Calculated properties

Crystal & Space group & Theory & C$_{abs}$/V of a small sphere in water (400–700 nm) [μm²/μm³] & C$_{abs}$/V of a small sphere in water (700–1350 nm) [μm²/μm³] \\
\hline
LaAu$_{5}$Ga$_{2}$Sn & P4/mmm & DFT (r2SCAN) & 15 & 5.3 \\
CeB4 & P4/mbm & DFT (r2SCAN) & 16 & 6.1 \\
TaRhIrCu & F$\bar{4}$3m & DFT (r2SCAN) & 9.6 & 3.8 \\
Cs$_{2}$RbAg$_{2}$Br$_{7}$ & I4/mmm & r2SCAN+rVV10 & 9.0 & 30 \\
Sc$_{2}$Pd$_{2}$Ag & P4/mbm & DFT (r2SCAN) & 22 & 6.6 \\
Sc$_{2}$CoIr & P4/mmm & DFT (r2SCAN) & 14 & 6.3 \\
Mg$_{2}$Au$_{3}$Zn & P4/mmm & DFT (r2SCAN) & 8.0 & 2.5 \\
Mg3Al2 & P4132 & DFT (r2SCAN) & 5.5 & 1.6 \\
TiS & Pnma & DFT (r2SCAN) & 21 & 6.2 \\
La4C2Cl5 & Immm & r2SCAN+rVV10 & 14 & 5.7 \\
Sr$_{3}$Ag$_{4}$Ga$_{2}$ & C2/m & DFT (r2SCAN) & 32 & 5.3 \\
LaCuAl$_{11}$ & C2/m & DFT (r2SCAN) & 6.9 & 1.5 \\
Ti4ZnGa5 & P4/m & DFT (r2SCAN) & 13 & 5.3 \\
AuSnTe & P2$_{1}$3 & r2SCAN+rVV10 & 11 & 4.9 \\
NbRhAl & P6$_{3}$/mmc & DFT (r2SCAN) & 10 & 3.5 \\
WAl14 & P42/mnm & DFT (r2SCAN) & 6.0 & 1.9 \\